DFT results

We ran r2SCAN+rVV10 on a surface O atom (bonded to Si, and to Ta of the adsorbate; 0.1 Å above the adsorbate-free surface's top heavy atom) beside the adsorbed product of the step O-Ta(NMe2)4* + H2O → O-Ta(NMe2)3(OH)* + HNMe2 (earlier: Ta(NMe2)5 binds at O-H and loses NMe2 as HNMe2) on OH-terminated α-cristobalite SiO₂(101) bearing 4.9 single Si–OH groups per square nanometer (surface concentration Γ = 0.61 nm⁻²) (remark: the product may have lower forms) and found that its O–Si bond length is 1.60 angstrom and its substrate–adsorbate bond distance d(O–Ta) is 1.96 angstrom.